Calculations on C on O's site next to C on Si's site in α-quartz SiO2 (space group P3221) (charge +1, spin 1/2, about C1 symmetry, nucleus: Si with 4 O at 1.59 to 1.70 Å, 4.01 Å from the atom with the most spin) with DFT-HSE06 (remark: the isotropic part lacks core polarization) yield an isotropic ²⁹Si hyperfine coupling a of -5.25 MHz and an axial ²⁹Si hyperfine coupling b (A∥ = a + 2b) of -0.81 MHz.